## SrCu$_{4}$Sn$_{2}$ in I4/mcm
DFT (PBEsol) results
K$_{0}$: 88 GPa